DFT results

BEEF-vdW run on ZrSnTaSe4Te2 (Cm) (remark: doubtful: the cell and its end members may not have kept one structure) finished: energy of mixing from Sn2TaSe4Te2 and Zr2TaSe4Te2 in the C2/m structure = -9.365 meV/atom